DFT results

With r2SCAN, we obtain for a (0001)-oriented surface of CF2La2 [P-3m1, No. 164] (outermost layer F, subsurface La) a tensile surface stress averaged over directions of 1.4 N/m.
Calculations on a (001)-oriented surface of ordered Hf1.5Ti0.5Sb [Immm, No. 71] (outermost layer Hf, subsurface Sb) with r2SCAN yield a tensile surface stress averaged over directions of -2.1 N/m.
Calculations on a (100)-oriented surface of LaNaO4Ti [P4/nmm, No. 129] (outermost layer LaNaO4Ti, subsurface LaNaO4Ti) with r2SCAN yield a tensile surface stress averaged over directions of 0.6 N/m.
With r2SCAN, we obtain for a (001)-oriented surface of PTiV [Pnma, No. 62] (outermost layer Ti, subsurface P) a tensile surface stress averaged over directions of 1.4 N/m.
With r2SCAN, we obtain for a (10-11)-oriented surface of Ge3Sc5 [P6_3/mcm, No. 193] (outermost layer half a layer of Sc, subsurface Ge, Sc, ScGe, Sc, Ge, 2 Sc and Ge) a tensile surface stress averaged over directions of 0.9 N/m.
Calculations on a (001)-oriented surface of AuCaTe3Y [P2_1/m, No. 11] (outermost layer 2 Te, subsurface Y) with r²SCAN+rVV10 yield a tensile surface stress averaged over directions of 0.6 N/m.
With r2SCAN, we obtain for the (111) surface of PbZrF6 [Cmme] (ending in half a plane of F over F, half a plane of F and Pb) a tensile surface stress averaged over directions of 0.5 N/m.
Calculations on the (101) surface of W3Si4 [I4/mmm] (ending in Si over W, Si, W, Si and W) with r2SCAN yield a tensile surface stress averaged over directions of 2.8 N/m.
With r2SCAN, we obtain for a (20-1)-oriented surface of CN2O3Ti6 [C2/m, No. 12] (outermost layer half a layer of O, subsurface 3 Ti) a tensile surface stress averaged over directions of 1.2 N/m.
Calculations on a (001)-oriented surface of Ba2S3Zn [Pnma, No. 62] (outermost layer Ba, subsurface S) with r²SCAN+rVV10 yield a tensile surface stress averaged over directions of -0.3 N/m.
Calculations on a (201)-oriented surface of MgSi2Yb2 [P4/mbm, No. 127] (outermost layer Si, subsurface Yb) with r2SCAN yield a tensile surface stress averaged over directions of 0.4 N/m.
With r²SCAN+rVV10, we obtain for a (10-1)-oriented surface of InPS2Se2 [C2, No. 5] (outermost layer half a layer of Se, subsurface S) a tensile surface stress averaged over directions of 0.2 N/m.
Calculations on a (010)-oriented surface of P3PrSi [Pna2_1, No. 33] (outermost layer P, subsurface Si2P) with r2SCAN (remark: 4f levels left out) yield a tensile surface stress averaged over directions of 1.0 N/m.
Calculations on a (010)-oriented surface of Ca4NPSe [Cmcm, No. 63] (outermost layer Ca, subsurface Ca and PSe) with r2SCAN yield a tensile surface stress averaged over directions of 0.9 N/m.
Calculations on a (011)-oriented surface of Ag4Sb4Sr3 [Immm, No. 71] (outermost layer SrAg, subsurface Sb) with r²SCAN+rVV10 yield a tensile surface stress averaged over directions of 1.1 N/m.
Calculations on a (011)-oriented surface of BaIn5Rh2 [Immm, No. 71] (outermost layer half a layer of Ba, subsurface In) with r2SCAN yield a tensile surface stress averaged over directions of 1.0 N/m.
Calculations on a (001)-oriented surface of lithium aluminum chloride (LiAlCl4) [P2_1/c, No. 14] (outermost layer 2 Cl, subsurface Li) with r2SCAN yield a tensile surface stress averaged over directions of 0.0 N/m.
With r2SCAN, we obtain for a (100)-oriented surface of AlNbO8Sr4 [P2_1/c, No. 14] (outermost layer Sr, subsurface O) a tensile surface stress averaged over directions of 0.4 N/m.
With r2SCAN, we obtain for a (11-3)-oriented surface of double perovskite CoIrLa2O6 (outermost layer O, subsurface 3 O) a tensile surface stress averaged over directions of 2.0 N/m.
Calculations on a (0001)-oriented surface of Au2Ga2ScZr [P-6m2, No. 187] (outermost layer half a layer of Sc, subsurface Au) with r2SCAN yield a tensile surface stress averaged over directions of -0.8 N/m.
With r2SCAN, we obtain for a (001)-oriented surface of Mn2MoP12 [C2/c, No. 15] (outermost layer P, subsurface Mn) a tensile surface stress averaged over directions of 2.3 N/m.
Calculations on a (0001)-oriented surface of platinum monoboride (PtB) [P-3m1, No. 164] (outermost layer Pt, subsurface B) with r2SCAN yield a tensile surface stress averaged over directions of -4.3 N/m.
With r2SCAN, we obtain for a (10-12)-oriented surface of BaSn2SrZn2 [P-3m1, No. 164] (outermost layer Sn, subsurface Zn) a tensile surface stress averaged over directions of 0.4 N/m.
With r2SCAN, we obtain for a (100)-oriented surface of Pd2Sb2Sr [P4/nmm, No. 129] (outermost layer Pd2Sb2Sr, subsurface Pd2Sb2Sr) a tensile surface stress averaged over directions of 1.8 N/m.
With r2SCAN, we obtain for a (101)-oriented surface of β-tin [I4_1/amd, No. 141] (outermost layer Sn, subsurface Sn) a tensile surface stress averaged over directions of -0.3 N/m.
Calculations on a (10-1)-oriented surface of S4Ta [C2/c, No. 15] (outermost layer S, subsurface 2 S and S) with r²SCAN+rVV10 yield a tensile surface stress averaged over directions of 0.1 N/m.
Calculations on a (100)-oriented surface of PuSbTe [P4/nmm, No. 129] (outermost layer PuSbTe, subsurface PuSbTe) with r²SCAN+rVV10 yield a tensile surface stress averaged over directions of 0.4 N/m.
With r2SCAN, we obtain for the (010) surface of Ti4ZnN2 [Cmcm] (ending in half a plane of Ti over Ti) a tensile surface stress averaged over directions of 0.4 N/m.
With r2SCAN, we obtain for a (100)-oriented surface of B2 zirconium cobalt (outermost layer half a layer of Zr, subsurface Co) a tensile surface stress averaged over directions of 0.9 N/m.
With r2SCAN, we obtain for a (100)-oriented surface of perovskite calcium ruthenium trioxide (outermost layer 2 O, subsurface Ca) a tensile surface stress averaged over directions of -0.1 N/m.
Calculations on a (010)-oriented surface of BaF7FeMn [P2_1/c, No. 14] (outermost layer F, subsurface F and Mn) with r²SCAN+U yield a tensile surface stress averaged over directions of 0.0 N/m.
With r2SCAN, we obtain for a (210)-oriented surface of Se4Ta [P4/mcc, No. 124] (outermost layer Se, subsurface Se, Se and Se) a tensile surface stress averaged over directions of -0.1 N/m.